DFT results

crystal  space group  theory  remark  formation energy per atom [eV atom⁻¹]
strontium calcium tantalum oxide (SrCaTa2O6)  P4/mmm, tetragonal  LAK  doubtful: it includes the strain energy of another functional's geometry  -3.10
Ga4P3As  Amm2  DFT-LDA  -  -0.38
lead ruthenium oxide (PbRuO3)  Pm-3m, cubic  DFT (PBEsol)  -  -1.04
ZnBe3O3S  Pm, monoclinic  DFT (PBE)  doubtful: it includes the strain energy of another functional's geometry  -1.82
YCaBaPO6  F-43m, cubic  DFT (PBE)  -  -2.74
intermetallic W2CuNiAl8  P4/mmm, tetragonal  SevenNet-l3i5 (machine-learned potential)  -  -0.16
AlIn2As2Sb  Imm2, orthorhombic  DFT (PBE)  -  -0.22
niobium molybdenum sulfide (NbMoS4)  P-3m1, trigonal  DFT (PBEsol)  doubtful: it includes the strain energy of another functional's geometry  -1.21
ordered GaTe0.5Se0.5  P3m1, trigonal  MACE-MPA-0+D3(BJ) (machine-learned potential)  -  -0.45
AlTaN2O  Fmmm  SCAN  doubtful: it includes the strain energy of another functional's geometry  -1.06
SrCa2F6  I4/mmm  PET-MAD-S 1.6 (machine-learned potential)  -  -4.26
intermetallic Sc3Al  P63/mmc, hexagonal  DFT (PBEsol)  doubtful: it includes the strain energy of another functional's geometry  -0.27
rutile tantalum dioxide  P42/mnm, tetragonal  r2SCAN meta-GGA  doubtful: it includes the strain energy of another functional's geometry  -2.83
Mn4SiO7  P63, hexagonal  PBE+U  -  -2.32
Ge2ZrSnO6  P4/mmm  MACE-MPA-0 (machine-learned potential)  -  -1.63
cobalt palladium nickel silicide (CoPd3Ni2Si3)  P3m1, trigonal  TPSS  doubtful: it includes the strain energy of another functional's geometry  -0.21
intermetallic Fe5Ga3Sn2  Cmcm, orthorhombic  DFT (PBE)  -  -0.03
sodium titanium vanadium oxide (Na2Ti3VO9)  C2/m, monoclinic  PBE+U  -  -3.02
Fe2IrPt3Ni2  Pmmm  rVV10  doubtful: it includes the strain energy of another functional's geometry  -0.08
ordered Mg0.5Zn0.5O  P-1, triclinic  DFT (PBE)  -  -1.98
indium vanadium nitride (In3V3N8)  P-6, hexagonal  PET-OMat-S (machine-learned potential)  -  -0.23
tin zinc oxide (SnZnO2)  P4mm, tetragonal  PBE+D3(BJ)  -  -1.13
In3P2As  P3m1  DFT (PBE)  -  -0.25
Ta2Na2O3S3  R3, rhombohedral  DFT (PBE)  -  -1.63